{"compound": "K₂Na₂SSe", "space_group": "P4mm", "system": "neutral native potassium interstitial, 24-atom cell, from the pure elements", "method": "DFT-PBEsol", "energy of formation [eV]": 1.86}
{"compound": "MnAlB", "space_group": "C2/m", "system": "neutral aluminum vacancy, 36-atom cell, from the pure elements", "method": "SOGGA", "remark": "doubtful: it includes the strain energy of another functional's geometry", "energy of formation [eV]": 2.37}